Computed values

| compound | space group | functional | remark | top optical phonon [cm⁻¹] |
|---|---|---|---|---|
| Sr5SSe4 | Immm, no. 71 | SevenNet-0 (machine-learned potential) | without LO-TO splitting | 208 |
| La2CdZnBi2O2 | P-4m2 | BEEF-vdW | without LO-TO splitting | 332 |